First-principles data

According to MACE-MPA-0 (machine-learned potential), C40 Si₂V (space group No. 180) has a highest zone-center phonon frequency of the computed cell of 401.2 1/cm.
According to DFT (PBEsol), hexagonal MgRuSc (space group No. 189) has an intrinsic resistivity at 300 K of 39.7 micro-ohm cm.
At the r2SCAN meta-GGA level, orthorhombic F₄Pd (space group No. 43) (under biaxial strain of +2.4% in the (001) plane) (remark: doubtful) shows an ε_∞ (isotropic average) of 4.104 and a zero-frequency electronic refractive index (directional average) of 2.026.
According to r2SCAN meta-GGA, monoclinic La₂O₇Zr₂ (space group No. 12) has a mass per unit volume of 4.739 g/cm^3, a mean nearest-neighbour distance of 2.058 Å, a lattice parameter a of 7.189 Å, a b of 10.04 Å, a lattice parameter c of 5.651 Å and a β angle of the conventional unit cell of 100.5 °. As measured, La2O7Zr2 (pyrochlore, Fd-3m) has a density of 6.0941 g/cm³ (ceramic, theoretical density from XRD cell, X-ray lattice parameter).
At the DFT (PBEsol) level, Ti3AgN2 (space group P63/mmc) shows a Voigt–Reuss–Hill shear modulus of 78.68 GPa, a VRH-averaged elastic modulus E of 206.3 GPa, an elastic modulus C11 of 337.4 GPa, an elastic modulus C12 of 97.37 GPa, an elastic modulus C13 of 119.2 GPa and an elastic modulus C33 of 290.9 GPa.
At the HSE06 hybrid DFT level, monoclinic AsBaMg₂Sb₃Sr₃ (space group No. 8) shows an isotropic aggregate V_P of 3.822 km/s, a polycrystalline transverse sound velocity of 2.203 km/s and a θ_D from the mean sound velocity of 224.6 K.
According to rVV10, monoclinic Se₄Sn₂Te₂Ti (space group No. 12) (at 1.5 GPa) has a lattice parameter a of 13.31 Å, a b of 3.799 Å, a lattice parameter c of 9.905 Å, a mass per unit volume of 5.789 g/cm^3, a mean nearest-neighbour distance of 2.676 Å and a shortest Te–X distance (X in the first shell) of 2.805 Å.
According to HSE06 hybrid DFT, cubic CoNiSiZn (space group No. 216) (remark: doubtful; without LO-TO splitting) has a maximum zone-center phonon frequency (no LO-TO splitting) of 280 1/cm.
According to r2SCAN+D3(BJ), orthorhombic HI (space group No. 36) (at 1 GPa) (remark: without LO-TO splitting) has a maximum zone-center phonon frequency (no LO-TO splitting) of 1952 1/cm.
At the r2SCAN meta-GGA level, CdZnO2 (space group Pmc21) shows an average volume per atom of 13.9 Å3/atom.
At the r2SCAN meta-GGA level, GeSi3 (space group P-4m2) (-1.5% biaxial strain in the (001) plane) shows a lattice parameter a of 3.826 Å, a lattice parameter c of 5.545 Å, a mass per unit volume of 3.210 g/cm^3, a mean nearest-neighbour distance of 2.354 Å, a shortest Si–X distance (X in the first shell) of 2.346 Å and a longest Si bond length in the first coordination shell of 2.378 Å.
At the r2SCAN meta-GGA level, trigonal IrLiS₂ (space group No. 164) shows a lattice parameter a of 3.619 Å, a lattice parameter c of 5.594 Å, a mass per unit volume of 6.892 g/cm^3 and a mean nearest-neighbour distance of 2.461 Å.